DFT results

According to r2SCANh, Ag8PbMg16CdGa6S32 (space group P222) has a net magnetic moment μ of 0.00 μB/atom.
At the r2SCAN level, K2TaMo5Te6 (space group Pm) shows a computed VBM–CBM gap of 0.00 eV.
According to r2SCAN+rVV10, Hg2GeTe4 (space group I-4) has a net magnetic moment μ of 0.00 μB/atom.
At the r2SCAN level, Sc7Al9O24 (space group Cm) shows a net magnetic moment μ of 0.00 μB/atom.
At the r2SCAN level, Pm29CdN29S (space group P4/m) (remark: 4f moments left out) shows a net magnetic moment μ of 0.00 μB/atom.
According to r2SCAN, Sr7In (space group Pnma) has a bulk modulus B_0 of 13 GPa.
At the r2SCAN level, Na3CaTi4Si8O24 (space group P2) shows a bulk modulus B_0 of 114 GPa.
According to HSE06 with spin-orbit coupling where it matters, at 300 K, Be2GaPN4 (space group Pnma) has a density of states effective mass for electrons m_de with the HSE06 hybrid functional of 0.48 mₑ.
According to r2SCAN+U, Mg5Cr7O16 (space group C2221) has a density ρ of 4.24 g/cm³ and an energy relative to competing phases of 9 meV atom⁻¹.
According to r2SCAN, the point defect O_i in Cs18Ti4O17 (space group P-1) has an E_bind (single O interstitial) of 1.18 eV, a relaxation volume of one O interstitial of 12.1 Å³ and a Δμ_tot of the cell upon incorporation of a single O atom of 0.00 Bohr magnetons.
According to r2SCAN, the (201) face of Rb2PdH4 (space group P42/mnm) has a specific surface energy of 0.18 J/m².
At the r2SCAN+rVV10 level, the (101) face of Bi4SbS7 (space group Cm) shows a specific surface energy of 0.28 J/m².
According to RPA, on RPBE's structures, the (10-11) face of NbN (space group P-62m) (sites: 2) has a ΔE_ads of CO at the RPA level of -1.07 eV.
At the r2SCAN level, the (010) face of Cu3Mg2SbO6 (space group C2/m) shows a specific surface energy of 0.94 J/m².
At the r2SCAN level, GaSbO4 (space group P21/c) shows an average volume per atom of 10.9 Å3/atom.
At the r2SCAN level, the (11-20) surface of Ti3O (space group P6222) shows a specific surface energy of 2.06 J/m².